DFT results

According to r²SCAN+rVV10, bcc Na (111) on trigonal PtSe₂ (0001) has an ideal work of separation (W_sep) of 0.912 J/m², a shortest interfacial contact distance of 2.89 Å and a contact potential difference Φ(film) − Φ(substrate) of -2.35 eV.
According to r²SCAN+rVV10, tetragonal Pb₂ZrTiO₆ (110) [perovskite (100)] on cubic BaZrO₃ (100) has an ideal work of separation (W_sep) of 2.84 J/m², a shortest interfacial contact distance of 1.94 Å and an interface dipole of 1.75 eV.
According to r²SCAN+rVV10, cubic ZrMo₂ (110) on orthorhombic Sb₂S₃ (100), lattice match 2 (remark: this method failed a lab check: work of separation) has an ideal work of separation (W_sep) of 3.39 J/m².
According to r²SCAN+rVV10, tetragonal V₃B₂ (100) on tetragonal Ga₂AsP (100) [zincblende (110)] (remark: this method failed a lab check: work of separation) has an ideal work of separation (W_sep) of 3.05 J/m².
According to r²SCAN+rVV10, Cc Ga2Se3(010) on Fd-3m Si(110) has an ideal work of separation (W_sep) of 1.77 J/m², a shortest interfacial contact distance of 2.38 Å and an interface dipole of -0.781 eV.
According to r²SCAN+rVV10, Fm-3m Cu(100) on Pcca BiGaO3(001), fit 3 (remark: this method failed a lab check: work of separation) has an ideal work of separation (W_sep) of 1.07 J/m².
According to r²SCAN+rVV10, bcc V (100) on antiperovskite Ti₃InN (100) has an ideal work of separation (W_sep) of 5.28 J/m², a shortest interfacial contact distance of 2.02 Å and a contact potential difference Φ(film) − Φ(substrate) of 0.208 eV.
According to r²SCAN+rVV10, tetragonal Cr₅B₃ (112) on rhombohedral Sb₂Te₃ (0001) (remark: this method failed a lab check: work of separation) has an ideal work of separation (W_sep) of 2.78 J/m².
According to r²SCAN+rVV10, F-43m BAs(110) on Fm-3m PbTe(100) has an ideal work of separation (W_sep) of 0.542 J/m², a shortest interfacial contact distance of 2.28 Å and an interface dipole of 0.993 eV.
According to r²SCAN+rVV10, R-3m KErS2(0001) on P63/mmc MoTe2(0001) has an ideal work of separation (W_sep) of 0.212 J/m², a shortest interfacial contact distance of 3.46 Å and an interface dipole of -1.85 eV.
According to r²SCAN+rVV10, Pt(111) on YF3(111) (β-YF3 structure) (remark: this method failed a lab check: a work of adhesion's change between two substrates) has a separation work of 0.560 J/m², a W_ad (capped at 2γ_metal) of 0.559 J/m² and an angle of contact of 137 degrees.
At the r²SCAN+rVV10 level, Pn-3m Cu2O(110) on F-43m GaSb(110) shows an ideal work of separation (W_sep) of 1.13 J/m², a shortest interfacial contact distance of 1.98 Å and an interface dipole of -0.396 eV.